First-principles data

According to RPBE//rev-vdW-DF2, CO2_ad → CO_ad + O_ad on δ-Ni2Si (100) (Ni-terminated, axes b < a < c) (remark: not checked against measurements) has a ΔE_rxn (species adsorbed separately) of -0.97 eV. At the r2SCAN with semicore states level, a Zn atom (bonded to 5 O at 2.02 to 2.24 Å) in amorphous In-Ga-Zn oxide (In:Ga:Zn = 5:1:6) (defect-free, quenched sample 2) (remark: such values missed their lab check; a learned potential made the glass) shows a ⁶⁷Zn quadrupolar coupling constant C_Q of 19.3 MHz. According to HSE06, Cl on As's site in zinc-blende GaAs in F-43m (charge +2) (remark: rough, as a distortion around the defect is nearly unstable) has a harmonic chlorine–gallium stretch constant for the 4 closest gallium atoms of -0.7 eV/Å². According to r2SCAN+rVV10, the band of the Ge-H stretch of GeH bonded to Ge and two Si (one mode per cell) at the reacting site after the step SiH3CH3(g) → SiH2CH3* + H* (at the two atoms of one dimer (bare Ge and bare Ge)) on Si(001)-(2×1) surface terminated with hydrogen except at the reaction site (lateral cell size 2.4 nm²) (remark: the product may have lower forms) has an average length of the stretching bonds of 1.539 Å and a Cartesian force constant of the bonded pair projected onto the bond axis of 15.1 eV/Å². At the ωB97M-V//ωB97X-D3(BJ) level, the gas-phase ion-pair formation e⁻ + SiH3(iBu) → SiH2(iBu)⁺ + H⁻ + e⁻ (remark: not checked against measurements) shows a thermochemical threshold at 0 K of 9.82 eV. At the transition-state theory on rev-vdW-DF2//r2SCAN+rVV10 level, the reaction [C4H9O3P]H* + HfCl4 → [C4H9O3P]HfCl3* + HCl at a full inhibitor layer of butylphosphonic acid (bound by BuPO3H2 + OH* → PC4H10O3* + H2O; 5.6 per nm²), less one molecule per cell, on Cu2O(100) with 5.6×10¹⁴ cm⁻² bridging OH (copper native oxide model) (A = 1.43 nm², P = 10 Pa) (remark: not checked against measurements; a chelated product may be lower; from a constrained structure, not a true saddle; the reference layer relaxed to a lower form; with estimated vibrations) shows a log10 of net reaction events per site per second at 150 °C, disregarding competing reactions of -14.8, a log10 of net reaction events per site per second at 250 °C, disregarding competing reactions of -12.0 and a log10 of net reaction events per site per second at 350 °C, disregarding competing reactions of -10.1. At the RPBE//rev-vdW-DF2 level, the reaction Al(CH3)BrCl* → AlBrCl* + CH3* on Al-terminated γ-TiAl(110) (remark: this method puts whole depositions too far uphill) shows a ΔE_rxn (species adsorbed separately) of 0.20 eV. At the ωB97M-V//ωB97X-D3(BJ) level, gaseous W(CO)(N2) (name: carbonyl(dinitrogen)tungsten) (remark: a ground state's spin is unsure) shows a weight of W-centered 5d orbitals in the vertical-ionization hole orbital of 61 %, a weight of C-centered 2p orbitals in the vertical-ionization hole orbital of 16 %, a weight of O-centered 2p orbitals in the vertical-ionization hole orbital of 14 %, a weight of N-centered 2p orbitals in the vertical-ionization hole orbital of 8 % and a r.m.s. radius of the orbital that loses an electron on vertical ionisation of 1.9 Å. According to scalar-relativistic ωB97M-V, the O–Y pair (neutral atoms, isolated) (state: lowest found, energy reference: free atoms) (remark: not checked against measurements) has a V(r = 0.45 Å) of 884.4 eV, a V(r = 0.5 Å) of 658.9 eV, a V(r = 0.6 Å) of 381.8 eV, a V(r = 0.7 Å) of 221.0 eV, a V(r = 0.8 Å) of 125.9 eV and a V(r = 0.9 Å) of 70.44 eV. According to HSE06 on r2SCAN+rVV10 geometries, monoclinic (P21/c) Hf0.5Zr0.5O2 with P on 12.5% of the cation sites and compensating vacancies on 3.12% of the cation sites (stress-free, one quasi-random Zr14Hf13P4O64 cell) (remark: not checked against measurements) has a calculated E_gap (counting any defect levels) of 5.11 eV. At the LDA level, AbC AcB-stacked antiparallel bilayer HfS2 (out-of-plane pressure of 2 GPa, stacking labeled bottom to top, anions in uppercase) (remark: not checked against measurements) shows a vacuum-aligned VBM (upper-side vacuum) of -6.317 eV and a CBM vs. vacuum (top surface) of -5.445 eV. According to PBEsol on HSE06 geometries, Ni on Ga's site in wurtzite GaN in P63mc (charge 0, spin 3/2, about C3v symmetry) has a sum of Ga atomic spin populations of 0.10 electrons, a sum of N atomic spin populations of 1.19 electrons and a sum of Ni atomic spin populations of 1.70 electrons. According to HSE06 (partly with r2SCAN force constants) + T-matrix and Boltzmann transport, nickel replacing carbon in 3C-silicon carbide in F-43m, No. 216 (1E20 defects/cm3 of charge +2, Ni shifted off its lattice site (interstitial-like, adjacent vacancy), phonon scattering by carriers not included) (remark: the same calculation in r2SCAN missed its lab check on dopants that give free carriers; the defect's scattering is probably a little low; may not be converged in the phonon mesh; from a small supercell, whose images affect the defect strongly) has a relative reduction in κph (300 K) of 67 % and a Δ(1/κ) at 300 K of 3.8 m K/kW. At the HSE06 level, an interstitial potassium atom in sapphire (alumina) (remark: this charge state isn't settled) shows a nearest-neighbour K–O distance, charge state -1 of 2.17 Å. According to r2SCAN with spin–orbit coupling, yttrium tetraboride in P4/mbm, No. 127 (r²SCAN geometry) has a resistivity–mean free path product for transport along a, constant-λ approximation of 41.5 ×10⁻¹⁶ Ω m², a ρ₀λ product along c (constant mean free path approximation) of 19.9 ×10⁻¹⁶ Ω m² and a ρλ product (constant mean free path, from the direction-averaged conductivity) of 30.5 ×10⁻¹⁶ Ω m². According to r2SCAN, S at the coincidence interface of Ru(0001) with Ti-terminated TiN(111) (one solute atom per 1.01 nm², matched at 16:13 surface cells, rotated by 13.9°, TiN strained by 0.3% and 0.3%) (remark: this method missed its lab check; an idealized interface, with no sites tried inside the TiN; the conductor would break within itself first) has a Rice-Wang strengthening energy per solute atom (positive = strengthening, negative = embrittling), solute remaining on the Ru surface of -2.91 eV and a change in work of separation per area for cleavage that leaves the solute on ruthenium of -0.46 J/m². According to DD-PBE0 on HSE06 geometries, interstitial H next to interstitial O in bixbyite In2O3 in Ia-3 (charge 0, spin 1/2, about C1 symmetry, nucleus: In with 6 O at 2.13 to 2.21 Å, 2.13 Å from the atom with the most spin) (remark: this charge is never the stable one) has a CQ(¹¹⁵In) of 225 MHz and a site spin magnetisation (Voronoi-cell integration) of -0.006 electrons. At the PBEsol level, an interstitial nitrogen atom in titanium trialuminide in I4/mmm, No. 139 (tetragonal D0_22-ordered, space group I4/mmm (No. 139)) (remark: not checked against measurements) shows a defect formation energy relative to the lowest-energy N site at the Al-rich limit where a native defect becomes spontaneous of 0.00 eV, a defect formation energy relative to the lowest-energy N site at the Ti-rich limit where a native defect becomes spontaneous of 0.00 eV and a formation energy above that of the most favorable N site, for chemical potentials at the middle of their allowed range of 0.00 eV. According to ωB97M-V/C-PCM//B3LYP-D4, H2O2-induced Si–C bond oxidation in aqueous medium for a cluster mimicking low-k SiOC:H (SiF3-CH3) (stepwise oxidative pathway, 1 M etchant, 3 added explicit waters) (remark: this method missed its lab check) has a Gibbs free energy of the reactant complex relative to the separated reactants at 25 °C of 32.1 kJ/mol, a Gibbs free energy of the intermediate (adduct) relative to the separated reactants at 25 °C of 61.3 kJ/mol and a product-complex free energy at 25 °C, referenced to the free reactants of -304.9 kJ/mol. At the LAK on r2SCAN geometries level, an In atom (bonded to 5 O; 3.78 Å from the defect) at interstitial H (charge -1; as H on metal; nearest metals Zn at 1.7 Å, Zn at 1.8 Å, In at 2.1 Å, Zn at 3.1 Å and Zn at 3.7 Å) in amorphous In-Zn mixed oxide with a molar In-to-Zn ratio of 1:2 (remark: such values missed their lab check, which had only other elements; a learned potential made the glass; usually not the lowest form at this charge) shows a ¹¹⁵In quadrupole coupling C_Q (eQV_zz/h) of -106 MHz. At the RPBE//r2SCAN+rVV10 level, the reaction HfBr3* + F* → Hf vacancy + HfFBr3(g) at a top Hf atom (originally bonded to 6 F) on HfF4(100) (lateral cell area of 1.52 nm²) (remark: not checked against measurements; a state may be metastable) shows an etch product desorption energy of -0.59 eV. At the transition-state theory on rev-vdW-DF2//r2SCAN+rVV10 level, the reaction MoO2Cl2 → MoOCl2* + O* at a full inhibitor layer of acetylacetone (enol) (bound by Hacac → C5H7O2* + ½ H2; 2.7 per nm²) on clean W(110) (A = 1.48 nm², P = 10 Pa) (remark: not checked against measurements; from a constrained structure, not a true saddle; the rate leaves out the wait in a deeper state, so may be far too fast; the top may be a constrained point on the way into the layer; with estimated vibrations) shows an Ea(from adsorbed state, 400 °C) in the Arrhenius rate law of 0.55 eV, a log k (base 10, k in s⁻¹) for the surface reaction from the adsorbed state at 400 °C of 8.0, a log10 of the rate constant of the reverse reaction in s⁻¹ at 400 °C of -5.0 and a log10 of the reaction probability at 400 °C of -5.6. At the DD-r2SCAN level, a nickel substitutional in carbon in Fd-3m, No. 227 (total magnetization (μB): 0 for q = +2, 1 for q = +1) shows an ε(2+/+) − Ev of 0.35 eV and an Ec − ε(2+/+) of 5.24 eV. According to PBEsol ΔSCF on HSE06 geometries, a Si atom (bonded to 3 O at 1.60 to 1.64 Å and 1 Si at 2.42 Å; 1.2 Å from the defect's centre; 1.8 Å into the amorphous SiO2 from the interface) at an O vacancy (charge 0; 0.6 Å into the amorphous SiO2 from the interface) in a stack of SiO2 on (110) silicon (remark: atoms' shifts narrowly missed their lab check; one small model of the interface; the frozen core made Si's shifts 12% too large in test molecules) has a Si 2p core-level shift relative to the same atom in the defect-free structure of -0.68 eV, an initial-state part of the defect-induced Si 2p BE shift (same atom, with vs. without the defect) of 0.09 eV and a final-state relaxation contribution to the Si 2p BE shift vs. the same atom with no defect of -0.77 eV. At the r2SCAN level, a Zn atom (bonded to 5 O; 3.86 Å from the defect) at an O vacancy (charge +2; the missing O was bonded to 4 Zn; nearest metals Zn at 2.2 Å, Zn at 2.3 Å, Zn at 2.5 Å, Zn at 2.6 Å and Zn at 2.7 Å) in amorphous In-Ga-Zn oxide (In:Ga:Zn = 1:3:6) (remark: such values missed their lab check; a learned potential made the glass) shows a ⁶⁷Zn quadrupolar coupling constant C_Q of -20.3 MHz and an asymmetry parameter η of the electric field gradient tensor of 0.20. According to r2SCAN, F on O's site in amorphous In-Zn oxide (In:Zn = 1:1) (at an O site originally bonded to In at 2.08 Å, In at 2.12 Å, In at 2.15 Å) (remark: a learned potential made the glass; not checked against measurements; one site in one model; may include the glass's own relaxation; in a larger cell the conduction band may take its electrons) has an Ec − ε(+/-) of -0.67 eV. At the r2SCAN on HSE06 geometries level, arsenic replacing nitrogen in wurtzite aluminum nitride (spin-1/2 center with charge +3 and roughly C1 symmetry) shows a sum of Al atomic spin populations of 0.14 electrons, a sum of As atomic spin populations of 0.48 electrons and a sum of N atomic spin populations of 0.38 electrons. According to PBEsol, HfO2:Ti (Pca2₁, Ti on 6.25% of cation sites) (stress-free, Hf30Ti2O64 SQS supercell, one configuration) (remark: not checked against measurements) has a tr(ε∞)/3 of 5.29. At the r2SCAN on r2SCAN+rVV10 geometries level, an I atom (bonded to Si) of intact adsorbed SiH2I2 on Ir(111)-(2×2)-O (θ = 1/4, fcc sites) (areal coverage of 0.98 per square nanometer) (remark: at best metastable, as a reacted form is lower) shows a ground-state partial charge on I from Bader analysis of -0.49 e. According to PBE0-D3(BJ)//ωB97X-D3(BJ), the gas-phase ion-pair formation e⁻ + CH2I2 → CH2I⁺ + I⁻ + e⁻ (remark: not checked against measurements) has a thermochemical threshold at 0 K of 7.62 eV. According to rev-vdW-DF2, the band of the Si-O stretch of O bonded to two Hf and Si (mixed with the skeletal bend at Si bonded to three C and O; one mode per cell) at the reacting site after the step SiMe3(NMe2) → SiMe3* + NMe2* on (-111)-oriented monoclinic HfO2 with a bare surface (lateral cell size 1.3 nm²) (remark: not checked against measurements; the product may have lower forms) has an IR intensity per cell with the field normal to the surface of 120 km/mol. According to r2SCAN+rVV10, Hf0.5Zr0.5O2 (Pca2₁) (stress-free, Hf16Zr16O64 SQS supercell, one configuration) (remark: not checked against measurements) has a tr(ε∞)/3 of 4.90.